DFT results

formula, space group, functional, result
wurtzite-stannite HgCu₂SiS₄, -, DFT (r2SCAN), EFG V_zz (Hg) 7.47 ×10²¹ V/m²; Hg-site field-gradient asymmetry parameter 0.51
magnesium mercury cadmium selenide Mg₂HgCdSe₄, I4̄2m, r2SCAN+rVV10, EFG V_zz (Hg) -1.87 ×10²¹ V/m²; Hg-site field-gradient asymmetry parameter 0.00
Ca-Pt-Au compound Ca₅Pt₂Au, I4/mcm, DFT (r2SCAN), EFG V_zz (Pt) -18.7 ×10²¹ V/m²; Pt-site field-gradient asymmetry parameter 0.01; EFG V_zz (Au) -11.7 ×10²¹ V/m²; Au-site field-gradient asymmetry parameter 0.00; magnitude of the Au quadrupole coupling constant 155 MHz; position of the highest-frequency peak in the gold NQR spectrum 77.7 MHz
CuAu2Zn4, R-3m, DFT (r2SCAN), EFG V_zz (Au) 1.02 ×10²¹ V/m²; Au-site field-gradient asymmetry parameter 0.00; magnitude of the Au quadrupole coupling constant 13.5 MHz; position of the highest-frequency peak in the gold NQR spectrum 6.74 MHz